First-principles data

r²SCAN on HSE06 geometries run on ferroelectric orthorhombic HfO2, Mg incorporated on the Hf sublattice paired with Sc incorporated on the Hf sublattice, charge 0, spin 1/2, about C1 symmetry, nucleus: O with 3 Hf at 2.05 to 2.26 Å, 2.48 Å from the atom with the most spin (remark: a lower, rearranged state exists; the electron may be partly the host's own) finished: spin density integrated over the atom's Voronoi cell = 0.157 electrons